| formula | symmetry | functional | result |
|---|---|---|---|
| Hf2TiSi2 | P4/mbm | r2SCAN | largest atomic moment 0.66 μB; magnetisation 0.00 T; size of the spin polarisation at Fermi level 0.00 %; lead of parallel spins over the best other order -29 meV per magnetic atom |
| (312) tetragonal Nb₂B surface | I4/mcm | r2SCAN | work function 3.82 eV |